Calculated properties

With HSEsol, we obtain for Zn5S4Se (I-4m2) (+2.4% biaxial strain in the (001) plane) a calculated band gap of 2.82 eV.
Calculations on SrCuNiAs2 (I-4m2) (-3% uniaxial strain along [100]) with LDA (remark: doubtful: it includes the strain energy of another functional's geometry) yield an E_strain of 0.800 meV/atom.
With rigid-ion Morse (force field), we obtain for BaSrTi₂O₆ (barium strontium titanium oxide) (Amm2) (-1% biaxial strain in the (010) plane) (remark: doubtful) an E_strain of 2.761 meV/atom and a half-trace of the in-plane stress tensor (compression negative) of -3.621 GPa.
With r2SCAN, we obtain for Ru₂Ge (ruthenium germanide) (P6₃/mmc) (at 4.5 GPa) a volume per atom of 13.8 Å³/atom.